DFT results

Crystal & Symmetry & Case & Method & Calculated widest band gap in the vicinity of the Fermi level [eV] & Calculated energy gap between occupied and unoccupied states [eV] \\
\hline
In2Ga2SSe3 & P3m1 & - & PBE0@PBE & 2.096 & 2.096 \\
MgCd4S2Se3 & Cm & chlorine at the sulfur position (next to 4 Cd), site fraction 1/6 & HSE06 & 1.411 & 0.000 \\